DFT results

Within r2SCAN+rVV10, CsCaSb in P63/mmc, No. 194 is found to have a total magnetic moment per atom of 0.0 μB/atom.
Within r2SCAN meta-GGA, PdF2 (palladium difluoride) in P21/c, No. 14 is found to have a total magnetic moment per atom of 0.0 μB/atom.
NbNi2 in I4/mmm, No. 139 was studied in r2SCAN meta-GGA, where its total magnetic moment per atom equals 0.0 μB/atom.
CuZnAlS3 in C2221 was studied in r2SCAN meta-GGA, where its total magnetic moment per atom equals 0.0 μB/atom.
FeClF2 in P42/mnm, No. 136 was studied in r2SCAN meta-GGA, where its total magnetic moment per atom equals 0.0 μB/atom.
LiCrF3 in Cc, No. 9 was studied in r2SCAN+U, where its total magnetic moment per atom equals 0.8 μB/atom.
Li6Hg2S5 in C2/m, No. 12 was studied in r2SCAN meta-GGA, where its total magnetic moment per atom equals 0.0 μB/atom.
Ca3In in Fm-3m, No. 225 was studied in DFT (PBE), where its total magnetic moment per atom equals 0.0 μB/atom.
Within r2SCAN+U, CrMoO4 in Pnc2, No. 30 is found to have a total magnetic moment per atom of 0.7 μB/atom.
Within DFT (PBE), CsCu3TiS4 in Pma2, No. 28 is found to have a total magnetic moment per atom of 0.0 μB/atom.
Within r2SCAN+U, CsCuVF6 in C2/c, No. 15 is found to have a total magnetic moment per atom of 0.0 μB/atom.
Within r2SCAN meta-GGA, Mn2SiB2 in P63/mmc, No. 194 is found to have a total magnetic moment per atom of 0.0 μB/atom.
Within r2SCAN+D4, Li2Ga2Te3 in C2/m is found to have a total magnetic moment per atom of 0.0 μB/atom.
MnTi2GeO6 in R3, No. 146 was studied in r2SCAN+U, where its total magnetic moment per atom equals 0.0 μB/atom.
AgPbF6 in P-1 was studied in DFT (PBE), where its total magnetic moment per atom equals 0.0 μB/atom.
Within r2SCAN meta-GGA, ScCoC2 in Cc, No. 9 is found to have a total magnetic moment per atom of 0.0 μB/atom.